Calculated properties

## La2Ni3AuGe4 in P-4m2
DFT-r2SCAN results
field gradient Vzz (Au): -4.37 ×10²¹ V/m²
field gradient's asymmetry (Au): 0.00